DFT results

According to DFT (PBEsol), K2TaNbO6 (Pm) (+4.5% uniaxial strain along [001]) has a maximum first-shell bond length around oxygen of 2.321 Å and an average transverse strain of -0.951 %.
According to DFT (PBE), tantalum(V) oxide (Cmmm) has a maximum first-shell bond length around oxygen of 2.224 Å.
According to DFT (PBEsol), orthorhombic perovskite barium titanium oxide (-1.5% uniaxial strain along [001]) has a maximum first-shell bond length around oxygen of 1.996 Å and an average transverse strain of 0.217 %.
At the DFT (PBEsol) level, W2MoO9 (Cmmm) (-2% biaxial strain in the (001) plane) shows a maximum first-shell bond length around oxygen of 1.906 Å and a lattice strain Δd/d_0 of the (001) planes of 0.233 %.
At the DFT (r2SCAN) level, La2LuAlO6 (C2/m) (-2.4% uniaxial strain along [010]) shows a maximum first-shell bond length around oxygen of 2.392 Å and an average transverse strain of 0.685 %.
At the DFT (PBEsol) level, ordered Sn0.5Si0.5O2 (P21) (+0.75% uniaxial strain along [001]) shows a maximum first-shell bond length around oxygen of 1.641 Å.
At the DFT (r2SCAN) level, ZnInAlO4 (Imma) (-1.5% uniaxial strain along [010]) shows a maximum first-shell bond length around oxygen of 2.162 Å and an average transverse strain of 0.436 %.
According to PBE+D3(BJ), vanadia (P-1) (+3% biaxial strain in the (100) plane) has a maximum first-shell bond length around oxygen of 2.046 Å and a lattice strain Δd/d_0 of the (100) planes of -4.614 %.
At the DFT (r2SCAN) level, Ba2LaCu3O7 (Pmmm) (at 5 GPa) shows a maximum first-shell bond length around oxygen of 1.961 Å and a relative change in volume ΔV/V_0 of -3.624 %.
At the DFT (PBEsol) level, Cd3Se3O10 (P21) (-3% biaxial strain in the (010) plane) shows a maximum first-shell bond length around oxygen of 1.763 Å and a lattice strain Δd/d_0 of the (010) planes of 2.356 %.
According to DFT (PBE), ScLuAl2O6 (Pmma) (at 6 GPa) has a maximum first-shell bond length around oxygen of 2.125 Å and a relative change in volume ΔV/V_0 of -2.998 %.
At the DFT (PBE) level, InGa3O6 (Cm) (+0.75% uniaxial strain along [010]) shows a maximum first-shell bond length around oxygen of 2.225 Å and an average transverse strain of -0.223 %.
According to DFT (PBEsol), Sr2ScNbO6 (Amm2) (-3% biaxial strain in the (010) plane) has a maximum first-shell bond length around oxygen of 2.137 Å and a lattice strain Δd/d_0 of the (010) planes of 2.269 %.
At the PBE+D3(BJ) level, AsNbO4 (Pmn21) (-1.2% uniaxial strain along [001]) shows a maximum first-shell bond length around oxygen of 2.052 Å and an average transverse strain of 0.072 %.
According to DFT (PBE), silicon dioxide (C2) (at 10 GPa) has a maximum first-shell bond length around oxygen of 1.654 Å and a relative change in volume ΔV/V_0 of -23.16 %.
At the DFT (r2SCAN) level, LuAlHfO5 (Amm2) (at 4 GPa) shows a maximum first-shell bond length around oxygen of 2.317 Å and a relative change in volume ΔV/V_0 of -2.274 %.
According to DFT (PBEsol), KLaRu2O6 (Amm2) has a maximum first-shell bond length around oxygen of 2.056 Å.
At the DFT (r2SCAN) level, Sr2PdO3 (Immm) shows a maximum first-shell bond length around oxygen of 2.053 Å.
At the DFT (PBEsol) level, ordered Sn0.25Ge0.25Si0.5O2 (Imm2) (-2% biaxial strain in the (001) plane) shows a maximum first-shell bond length around oxygen of 2.017 Å and a lattice strain Δd/d_0 of the (001) planes of 1.246 %.
At the DFT (PBEsol) level, ordered Ga0.5Al1.5O3 (Cm) (-0.75% biaxial strain in the (001) plane) shows a maximum first-shell bond length around oxygen of 2.050 Å and a lattice strain Δd/d_0 of the (001) planes of 0.441 %.
At the DFT (PBE) level, magnesium chromite (Cmc21) (-0.5% uniaxial strain along [001]) shows a maximum first-shell bond length around oxygen of 2.264 Å and an average transverse strain of 0.117 %.
At the DFT (PBEsol) level, ordered AlTa0.5Nb0.5O4 (Cm) (+3% uniaxial strain along [100]) shows a maximum first-shell bond length around oxygen of 2.000 Å and an average transverse strain of -0.911 %.
According to DFT (PBE), InGaAl2O6 (Cm) (-1% uniaxial strain along [100]) has a maximum first-shell bond length around oxygen of 1.957 Å and an average transverse strain of 0.346 %.
According to DFT (PBEsol), HfO2 (Pca21) has a maximum first-shell bond length around oxygen of 2.221 Å.
At the DFT (PBEsol) level, HfGe2SiO8 (Pmmm) (+1% uniaxial strain along [001]) shows a maximum first-shell bond length around oxygen of 2.043 Å and an average transverse strain of -0.082 %.
According to DFT (PBEsol), monoclinic RbTaO3 (C2/m) (+3.6% uniaxial strain along [010]) has a maximum first-shell bond length around oxygen of 2.094 Å and an average transverse strain of -1.085 %.
At the DFT (PBE) level, ZrSi2O6 (C222) shows a maximum first-shell bond length around oxygen of 1.632 Å.
At the DFT (PBE) level, LiCuAg6O4 (C2) (+1% biaxial strain in the (010) plane) shows a maximum first-shell bond length around oxygen of 2.170 Å and a lattice strain Δd/d_0 of the (010) planes of -1.454 %.
According to DFT (PBE), Pb3Ti2SnO9 (Cm) (-0.75% biaxial strain in the (001) plane) has a maximum first-shell bond length around oxygen of 2.068 Å and a lattice strain Δd/d_0 of the (001) planes of 0.432 %.
According to DFT (PBE), ordered Ge0.5Si0.5O2 (P21) (+2% uniaxial strain along [100]) has a maximum first-shell bond length around oxygen of 1.768 Å and an average transverse strain of -0.091 %.
At the rev-vdW-DF2 level, ditungsten pentoxide (Cmmm) (+1% biaxial strain in the (001) plane) shows a maximum first-shell bond length around oxygen of 2.192 Å and a lattice strain Δd/d_0 of the (001) planes of -0.065 %.
According to DFT (PBE), Zn2CdO3 (Cmc21) (+1% biaxial strain in the (001) plane) has a maximum first-shell bond length around oxygen of 2.266 Å and a lattice strain Δd/d_0 of the (001) planes of -1.137 %.